[r2SCAN] Ba₄LuO₁₀Y₃ in Cm, #8: formation energy = -3.36 eV/atom
[PBEsol] Ba₄GeS₄Se₄Si in Pm, #6: bulk modulus = 32 GPa